Computed values

dicalcium cuprate (Ca$_{2}$CuO$_{3}$) [Immm] by LDA+U => D(E) averaged from about 0.2 eV below to about 0.2 eV above E$_{F}$ 0.115 states/eV per atom
silver (Ag), (111)-oriented surface, t$_{film}$ = 7.2 Å by LDA (remark: doubtful) => D(E) averaged from about 0.2 eV below to about 0.2 eV above E$_{F}$ 0.313 states/eV per atom
TaP [P-6m2], (11-20) surface, 11.6 Å film by r²SCAN => D(E) averaged from about 0.2 eV below to about 0.2 eV above E$_{F}$ 0.353 states/eV per atom
titanium nitride (TiN), (001)-oriented surface, t$_{film}$ = 6.3 Å by vdW-DF-C09 => D(E) averaged from about 0.2 eV below to about 0.2 eV above E$_{F}$ 0.391 states/eV per atom
HfTi$_{2}$N$_{3}$ [P$\bar{3}$m1], (10$\bar{1}$0)-oriented surface, t$_{film}$ = 7.9 Å by BLYP => D(E) averaged from about 0.2 eV below to about 0.2 eV above E$_{F}$ 0.513 states/eV per atom
Fe2P-type Pt2Ge [P-62m], (10-10) surface, 17.6 Å film by GGA-PBE => D(E) averaged from about 0.2 eV below to about 0.2 eV above E$_{F}$ 0.268 states/eV per atom
ordered RuNiSi$_{0.5}$Ge$_{0.5}$ [P3m1], (11$\bar{2}$0)-oriented surface, t$_{film}$ = 4.1 Å by GGA-PBE => D(E) averaged from about 0.2 eV below to about 0.2 eV above E$_{F}$ 1.187 states/eV per atom
ordered Ta$_{0.5}$Nb$_{0.5}$C [P4/mmm] by PW91 => D(E) averaged from about 0.2 eV below to about 0.2 eV above E$_{F}$ 0.328 states/eV per atom, average Fermi velocity 8.777 10⁵ m/s
TaW$_{2}$Mo$_{2}$ [Fmm2], (010)-oriented surface, t$_{film}$ = 4.5 Å by GGA-PBE => D(E) averaged from about 0.2 eV below to about 0.2 eV above E$_{F}$ 1.101 states/eV per atom
HfSeTe [P3m1], sheet, 4 layers by rev-vdW-DF2 => D(E) averaged from about 0.2 eV below to about 0.2 eV above E$_{F}$ 0.197 states/eV per atom
Hf$_{4}$PdCd [C2/m], (100)-oriented surface, t$_{film}$ = 17.8 Å by GGA-PBE => D(E) averaged from about 0.2 eV below to about 0.2 eV above E$_{F}$ 1.088 states/eV per atom
Nb$_{5}$Te$_{4}$ [I4/m] by GGA-PBEsol => D(E) averaged from about 0.2 eV below to about 0.2 eV above E$_{F}$ 0.589 states/eV per atom
α-tin monoxide [P4/nmm] by LDA => D(E) averaged from about 0.2 eV below to about 0.2 eV above E$_{F}$ 0.064 states/eV per atom
LaRuSi$_{3}$ [I4mm], (100)-oriented surface, t$_{film}$ = 4.3 Å by GGA-PBE => D(E) averaged from about 0.2 eV below to about 0.2 eV above E$_{F}$ 0.637 states/eV per atom
Al, (111) film, about 12 Å thick, with Sb for the outermost Al by GGA-PBE (remark: doubtful: the k-mesh, or the interpolation on it, may be too coarse) => D(E) averaged from about 0.2 eV below to about 0.2 eV above E$_{F}$ 0.413 states/eV per atom
Ir$_{3}$Rh [I4/mmm], (100)-oriented surface, t$_{film}$ = 7.6 Å by LDA => D(E) averaged from about 0.2 eV below to about 0.2 eV above E$_{F}$ 1.561 states/eV per atom
ordered HfGe$_{0.5}$Si$_{1.5}$ [C2], (100)-oriented surface, t$_{film}$ = 8.8 Å by GGA-PBEsol => D(E) averaged from about 0.2 eV below to about 0.2 eV above E$_{F}$ 0.437 states/eV per atom
Hf$_{3}$Ge$_{2}$ [P4/mbm], (100)-oriented surface, t$_{film}$ = 7.1 Å by GGA-PBE => D(E) averaged from about 0.2 eV below to about 0.2 eV above E$_{F}$ 1.052 states/eV per atom
Au$_{5}$CuSn$_{6}$ [P$\bar{3}$m1], (10$\bar{1}$0)-oriented surface, t$_{film}$ = 3.8 Å by GGA-PBE (remark: doubtful) => D(E) averaged from about 0.2 eV below to about 0.2 eV above E$_{F}$ 0.668 states/eV per atom
ruthenium (Ru) [Fm$\bar{3}$m], (001)-oriented surface, t$_{film}$ = 21.0 Å by GGA-PBE => D(E) averaged from about 0.2 eV below to about 0.2 eV above E$_{F}$ 1.299 states/eV per atom
PtNi$_{2}$ [Immm], (001)-oriented surface, t$_{film}$ = 7.7 Å by GGA-PBEsol => D(E) averaged from about 0.2 eV below to about 0.2 eV above E$_{F}$ 1.713 states/eV per atom, spin polarisation of the electronic states near the Fermi level -67.10 %, largest atomic spin magnetic moment 0.826 μ_B
Ba$_{2}$CuO$_{3}$ [Immm] by LDA+U => D(E) averaged from about 0.2 eV below to about 0.2 eV above E$_{F}$ 0.119 states/eV per atom
Ga$_{2}$BAsSb$_{2}$ [Imm2] by LDA => D(E) averaged from about 0.2 eV below to about 0.2 eV above E$_{F}$ 0.071 states/eV per atom
ordered ThSi$_{0.5}$Ge$_{0.5}$ [Pmc2$_{1}$] by r2SCAN+rVV10 => D(E) averaged from about 0.2 eV below to about 0.2 eV above E$_{F}$ 0.472 states/eV per atom
AgAl [R$\bar{3}$m] by GGA-PBEsol => D(E) averaged from about 0.2 eV below to about 0.2 eV above E$_{F}$ 0.320 states/eV per atom, average Fermi velocity 10.06 10⁵ m/s
YVRu$_{2}$ [P4/mmm], (110)-oriented surface, t$_{film}$ = 8.7 Å by WC => D(E) averaged from about 0.2 eV below to about 0.2 eV above E$_{F}$ 0.918 states/eV per atom
LaNiGa2 [Cmmm] by LDA => D(E) averaged from about 0.2 eV below to about 0.2 eV above E$_{F}$ 0.718 states/eV per atom
α-diplatinum silicide, (100)-oriented surface, t$_{film}$ = 7.9 Å by GGA-PBEsol => D(E) averaged from about 0.2 eV below to about 0.2 eV above E$_{F}$ 0.528 states/eV per atom
NbW [Cmmm] by r²SCAN => D(E) averaged from about 0.2 eV below to about 0.2 eV above E$_{F}$ 0.659 states/eV per atom, average Fermi velocity 7.135 10⁵ m/s
TaWN$_{2}$ [P3m1] by vdW-DF2 => D(E) averaged from about 0.2 eV below to about 0.2 eV above E$_{F}$ 0.740 states/eV per atom, average Fermi velocity 2.784 10⁵ m/s
Ta$_{4}$InTe$_{4}$Se$_{4}$ [F$\bar{4}$3m], (001)-oriented surface, t$_{film}$ = 11.0 Å by r²SCAN => D(E) averaged from about 0.2 eV below to about 0.2 eV above E$_{F}$ 0.386 states/eV per atom
CsCl-type TaMo, (110)-oriented surface, t$_{film}$ = 9.0 Å by GGA-PBE => D(E) averaged from about 0.2 eV below to about 0.2 eV above E$_{F}$ 0.800 states/eV per atom